Simulation summary

r2SCAN+rVV10 gives orthorhombic LaSn in Cmcm, orthorhombic a field gradient Vzz at La of -3.09 10²¹ V/m², an asymmetry η of the gradient at La of 0.99 and a frequency of ¹³⁹La's highest NQR line of 2.94 MHz.
r2SCAN+rVV10 predicts that tetragonal CaLaRu4B4 in P4/mmm, tetragonal has a field gradient Vzz at La of -28.60 10²¹ V/m², an asymmetry η of the gradient at La of 0.00, a frequency of ¹³⁹La's highest NQR line of 30.52 MHz and a quadrupole coupling of ¹³⁹La of 142.44 MHz.
r2SCAN+rVV10 predicts that La3SnSb in Cmmm has a field gradient Vzz at La of 14.60 10²¹ V/m², an asymmetry η of the gradient at La of 0.26 and a frequency of ¹³⁹La's highest NQR line of 15.48 MHz.